Calculated properties

crystal, symmetry, system, functional, remark, result
ordered PbSe0.25S0.75, R-3m, -, DFT (r2SCAN), -, formation energy -0.66 eV/atom
TaNbO5, Pnma, -, DFT (r2SCAN), -, volume 17.9 Å³/atom
CuSbTe, C2/m, (100) surface, the study of adsorption in HSE06 (starting from r2SCAN+rVV10's structures), -, adsorption energy of H by HSE06 0.58 eV; adsorption energy of Cl by HSE06 -0.14 eV; adsorption energy of H less that of Cl by HSE06 0.73 eV
Ag2ZnSiO4, I-4, -, "HSE06 with spin-orbit coupling where it matters, over all directions", -, electron effective mass 0.36 m_e
La3IrCl3, I4_132, -, r2SCAN+rVV10, -, shear modulus 9 GPa; Young's modulus 25 GPa
G-phase Nb6Co16Ge7, -, (111) surface, DFT (r2SCAN), "on the NbCo side of (111), with the saddle 0.60 eV below the gas", barrier to splitting gaseous H2O in r2SCAN 0.00 eV
Ta2NbSe2S4, Cmcm, -, vdW-DF3-opt2, -, density 6.91 g/cm³; energy above competing phases 20 meV/atom; states at Fermi level 0.85 per eV per atom
ZrB6, Pm-3m, (111) surface, DFT (r2SCAN), -, work function 4.63 eV
Be16Si16As16P15N, P1, -, r2SCANh, -, magnetic moment 0.00 μB/atom
Hf14ZrTaO32, P1, (001) surface, DFT (r2SCAN), -, surface energy 1.61 J/m2
BaSn3O4, P-62c, temperature: 300, "PET-MAD, anharmonic (SCPH), static frequency at 300 K, on a structure that the potential relaxed and DFT didn't", -, static frequency of the lowest optical mode at Γ at 300 K by SCPH in a learned potential 61 cm⁻¹
Ca3Cr2Ti3O12, Ia-3d, -, r2SCAN+U, -, formation energy -3.16 eV/atom